{"compound": "W5Ag3", "space_group": "Immm", "system": "(100) surface, 5.0 Å film", "method": "PBEsol", "remark": "doubtful: the cell's symmetry or starting geometry may have kept it from a lower structure", "DOS near EF (about ±0.2 eV) [states/eV per atom]": 1.053}